WC gives a (11-20) slab of rhombohedral CGa$_{2}$O (space group R3m) (8.2 Å film) (remark: doubtful: the gap is so narrow that the bands may be crossed or inverted) a calculated band gap of 0.1 eV.
HSE06@PBE predicts that the (010) surface of InGa2P3 (space group Imm2) (17.7 Å film) has a calculated band gap of 1.5 eV.
r2SCAN+rVV10 gives a sheet of γ-AlHO$_{2}$ (space group Cmc2$_{1}$) (2 layers) a calculated band gap of 5.2 eV.
LAK gives trigonal thallium titanium fluoride Tl$_{2}$TiF$_{6}$ (space group P-3m1) a calculated band gap of 4.2 eV.